Within r²SCAN, Al3 Mg2 S8 Ti1 (space group R3̄m) is found to have a band gap pressure coefficient of -9.7 meV/GPa, a calculated hydrostatic deformation potential of the gap (dE_g/dlnV) of 0.83 eV, a calculated hydrostatic deformation potential of the lowest direct gap (dE/d ln V) of 0.61 eV, a d(log moment)/d(log volume) of 0.26 and a bulk modulus (K) of 85.5 GPa.
Within r²SCAN, gadolinium dioxymonocyanamide (Gd₂O₂(CN₂)) (space group P3̄m1) is found to have a band gap pressure coefficient of 39.9 meV/GPa, a calculated hydrostatic deformation potential of the gap (dE_g/dlnV) of -4.93 eV, a d(log moment)/d(log volume) of 0.02 and a bulk modulus (K) of 124 GPa.
Co1 In2 Se4 (space group I4̄2m) was studied in r²SCAN+rVV10, where its band gap pressure coefficient equals 59.8 meV/GPa, its calculated hydrostatic deformation potential of the gap (dE_g/dlnV) equals -2.28 eV, its d(log moment)/d(log volume) equals 0.10 and its bulk modulus (K) equals 38.0 GPa.
As2Te3O11 (space group P-1) was studied in r²SCAN+rVV10, where its band gap pressure coefficient equals -16.4 meV/GPa, its calculated hydrostatic deformation potential of the gap (dE_g/dlnV) equals 0.51 eV, its calculated hydrostatic deformation potential of the lowest direct gap (dE/d ln V) equals 0.71 eV and its bulk modulus (K) equals 31.3 GPa.